We ran DFT (r2SCAN) on the (1 1 0) surface plane of Pt2PdCu3 in P4/mmm, No. 123 (t_film = 7.7 Å) (remark: doubtful) and found that its near-Fermi-level density of states (DOS, window half-width ≈ 0.2 eV) is 0.922 states/eV per atom. We ran DFT (r2SCAN) on the (1 1 0) surface plane of V5Cr4Zn in P4/mmm, No. 123 (t_film = 8.2 Å) and found that its mean nearest-neighbour distance is 2.410 Å, its vertical distance between the film's topmost and bottommost nuclei is 6.433 Å and its shortest interatomic distance is 2.330 Å. When Pb replacing In (next to 4 As) in In6As5Sb in C2, No. 5 (on 1 of 24 sublattice sites) is calculated with optB88-vdW (remark: doubtful: it includes the strain energy of another functional's geometry), the ΔE_sub is 0.91 eV. When Y3LuSc4In2N10 in C2 is calculated with DFT (r2SCAN), the formation energy per atom is -1.65 eV atom⁻¹. We ran DFT-PBEsol on the (1 0 0) surface plane of Au3Ag2In2 in C2/m, No. 12 (t_film = 9.2 Å) (remark: doubtful: the cells may differ in a second way, such as a distortion that only some of them made, so their differences needn't come from the stated change) and found that its surface energy per unit area is 0.96 J m-2. We ran DFT-PBEsol on BaRuIrAs2 in I-4m2, No. 119 and found that its lowest q = 0 optical phonon frequency ν_opt (minus sign if imaginary) is 77.33 cm⁻¹. We ran r2SCAN+SOC on Cd replacing Hg (site 5 of 5) in ordered HgSe0.2Te0.8 in Cm, No. 8 (on 1 of 15 sublattice sites) (remark: doubtful: it includes the strain energy of another functional's geometry) and found that its ΔE_sub is -0.62 eV. We ran r2SCAN+SOC on LaRhAsF in P4/nmm, No. 129 and found that its near-Fermi-level density of states (DOS, window half-width ≈ 0.2 eV) is 0.428 states/eV per atom.